Computed values

When the reaction P (adatom) + Si (top layer) → P (top layer) + Si (adatom) (an adatom's exchange into the top layer) on 2×1-reconstructed clean Si(001) (2.36 nm² surface cell) is calculated with rev-vdW-DF2//r2SCAN+rVV10 (remark: not checked against measurements; a bare dimer is flat rather than buckled in some state), the reaction energy to the product at the most stable site found is -0.33 eV.